Calculations on an interstitial nitrogen atom in SnBi₁₂O₂₀ (space group I23) with the study of a defect (r2SCAN, against HSE06's band edges) yield a defect formation energy E_f (E_F at midgap, most favorable chemical potentials) of 4.31 eV and an energy to form the interstitial from its elemental reservoir at a mid-gap Fermi level of 3.28 eV.

With the study of a defect (r2SCAN, against HSE06's band edges), we obtain for interstitial Co in Cu2ZnSnS4 (space group I-42m) a defect formation energy E_f (E_F at midgap, most favorable chemical potentials) of 1.93 eV and an energy to form the interstitial from its elemental reservoir at a mid-gap Fermi level of 1.68 eV.

With the study of a defect (r2SCAN, against HSE06's band edges), we obtain for an interstitial copper atom in ordered BeSn₀.₅Si₀.₅P₂ (space group I4̄) a defect formation energy E_f (E_F at midgap, most favorable chemical potentials) of 1.51 eV and an energy to form the interstitial from its elemental reservoir at a mid-gap Fermi level of 1.51 eV.

Calculations on an interstitial silicon atom in Hf₂ON₂ (space group P1) with the study of a defect (r2SCAN, against HSE06's band edges) yield a defect formation energy E_f (E_F at midgap, most favorable chemical potentials) of 1.76 eV and an energy to form the interstitial from its elemental reservoir at a mid-gap Fermi level of 0.85 eV.

Calculations on a substitutional chromium impurity at the carbon site in fluoranil (space group P2₁/c) with the study of a defect (r2SCAN+rVV10, against HSE06's band edges) yield a defect formation energy E_f (E_F at midgap, most favorable chemical potentials) of 4.74 eV.

With the study of a defect (r2SCAN, against HSE06's band edges), we obtain for a substitutional silicon impurity at the phosphorus site in BeGeAsP (space group Cc) a defect formation energy E_f (E_F at midgap, most favorable chemical potentials) of 1.47 eV.

With the study of a defect (r2SCAN+rVV10, against HSE06's band edges), we obtain for an interstitial sulfur atom in ordered In₀.₁₂₅Ga₀.₈₇₅Sb (space group F4̄3m) a defect formation energy E_f (E_F at midgap, most favorable chemical potentials) of 2.13 eV and an energy to form the interstitial from its elemental reservoir at a mid-gap Fermi level of 1.00 eV.

With the study of a defect (r2SCAN, against HSE06's band edges), we obtain for an interstitial potassium atom in ordered Mg₀.₅Hg₀.₅SiP₂ (space group I4̄) a defect formation energy E_f (E_F at midgap, most favorable chemical potentials) of 3.62 eV and an energy to form the interstitial from its elemental reservoir at a mid-gap Fermi level of 1.91 eV.